DFT results

PBEsol predicts that Al2InSc4N7 [R-3m, no. 166] (under 4.5 GPa) has a mean atomic volume of 10.4 Å3/atom.

PBEsol gives Na6Rb3SbAs2O12 [I222, no. 23] a ΔEf of -1.71 eV/atom.